formula; symmetry; case; method; remark; result
Ru atom dissolved interstitially in amorphous Ru46W28N26; -; relaxed from the largest voids, mean over sites; DFT (r2SCAN); "not checked against measurements; a learned potential made the glass; the glass settled further at some sites"; solution energy with bulk ruthenium as the reference state 0.85 eV
wurtzite GaN alloyed with Sr and Hf at 25% and 25% of the cation sites, respectively; -; stress-free, one quasi-random Ga24Sr12Hf12N48 cell; DFT-LDA; the same calculation in r2SCAN+rVV10 missed its lab check; "εxx^∞ (x ⊥ c) 6.57; high-frequency relative permittivity ε∞ along c 6.65"
zinc blende InAs; F-43m, no. 216; Sn at the In position; hybrid DFT (HSE06); this method missed its lab check; "maximum stable charge state 1 e; lower end of the stable charge-state range 0.00 e"
gas-phase dissociative ionization e⁻ + WF5(NHtBu) → WF4(NHtBu)⁺ + F + 2 e⁻; -; -; B2GP-PLYP-D3(BJ)//ωB97X-D3(BJ); not checked against measurements; minimum energy thermochemically required for the reaction at 0 K 12.16 eV